Compound & Space group & Case & experimental value & Method & Remark & Calculated energy band gap [eV] \\
\hline
Li$_{2}$PbGeSeS$_{3}$ & Cm, No. 8 & - & - & M06-SX & - & 3.03 \\
In & Cmcm & - & In (phase not stated): band gap = 0 eV (a metal, no gap) & SG4 & - & 0.00 \\
Sr$_{2}$ScNbO$_{6}$ & Fm-3m, No. 225 & - & - & DFT-HSE06 & - & 4.33 \\
ordered Hg$_{0.4}$Zn$_{0.6}$Se$_{0.2}$Te$_{0.8}$ & R3m, No. 160 & - & - & HISS & - & 0.70 \\
cupric sulfide & P6$_{3}$mc, No. 186 & +2.4% biaxial strain in the (0001) plane & - & DFT-HSE06 & - & 0.00 \\
LaY3Pd4O10 & Pm & -1.2% biaxial strain in the (001) plane & - & TASK & - & 1.75 \\
NbMoS4 & Pm & - & - & rev-vdW-DF2 & - & 0.00 \\
BaRu2AsP & I4mm & - & - & DFT-r2SCAN & - & 0.00 \\
Ba$_{2}$SrInC & P4/mmm, No. 123 & on the lattice of Ba2SrInO & - & DFT-r2SCAN & - & 0.00 \\
Ni$_{3}$In$_{2}$Bi & P6/mmm, No. 191 & - & - & r2SCAN+rVV10 & - & 0.00 \\
HfPtS$_{3}$Te & P3m1, No. 156 & - & - & DFT-HSE06 & - & 0.00 \\
HfNbSi2C4 & P3m1 & -1.5% biaxial strain in the (0001) plane & - & mBEEF & - & 0.00 \\
Cu$_{3}$BiSe$_{4}$ & C2/m, No. 12 & - & - & DFT-HSE06 & - & 0.00 \\
SrTe$_{3}$ & P4/mbm, No. 127 & - & - & DD-r2SCANH & doubtful: the cell's symmetry or starting geometry may have kept it from a lower structure & 1.15 \\
In5NP2As2 & R3m & at 3 GPa & - & rVV10 & - & 0.00 \\
HfV3S3Se5 & P3m1 & on the lattice of HfSn3S3Se5 & - & PBEsol+DMFT & - & 0.00 \\
SrIn$_{2}$P$_{2}$ & P6$_{3}$/mmc, No. 194 & - & - & DD-RSH-CAM+SOC & - & 0.91 \\
Pd2In3 & P-3m1 & +2.4% uniaxial strain along [0001] & - & DFT (LDA) & - & 0.00 \\
BaZnO2 & Cmcm & at 5 GPa & - & MS-PBEl & - & 2.69 \\
Au$_{2}$CdSiSe$_{3}$Te & Cm, No. 8 & - & - & DFT-HSE06 & - & 0.72 \\
PtRh$_{3}$ & Cmmm, No. 65 & on the lattice of PtPd3 & - & DFT (LDA) & - & 0.00 \\
copper(III) fluoride & C2/m, No. 12 & -0.8% biaxial strain in the (001) plane & - & PBEsol+D3(BJ) & - & 0.00 \\
strontium metasilicate & Pm-3m, No. 221 & +3% uniaxial strain along [110] & - & LC-ωPBE & - & 10.15 \\
ordered Ga$_{0.25}$Al$_{0.75}$P$_{0.5}$As$_{0.5}$ & R3m, No. 160 & on the lattice of GaAl3P2Sb2 & - & DFT (LDA) & - & 0.77 \\
Rb$_{5}$AuI$_{4}$ & I4/mmm, No. 139 & +1.5% biaxial strain in the (001) plane & - & AM05 & - & 3.15 \\
CuZn$_{2}$GaTe$_{4}$ & I-42m, No. 121 & +0.8% biaxial strain in the (100) plane & - & DFT-HSE06 & - & 1.64 \\
Zn$_{2}$SnSe$_{2}$S$_{2}$ & C2, No. 5 & - & - & DFT-HSE06 & - & 2.35 \\
Li2Ga2S3Se & C2 & +4.5% shear strain between [001] and [010] & - & DFT-HSE06 & - & 3.90 \\
Sn3CSi & R3m & - & - & DFT-HSE06 & - & 0.00 \\
Mg2Hg2STe3 & R3m & - & - & DFT-r2SCAN & - & 0.00 \\
HfScRh$_{2}$Cu$_{2}$Si$_{4}$ & C222, No. 21 & - & - & HSEsol+SOC & - & 0.00 \\
NiSiS$_{3}$ & C2/m, No. 12 & - & - & DFT-HSE06 & - & 2.52 \\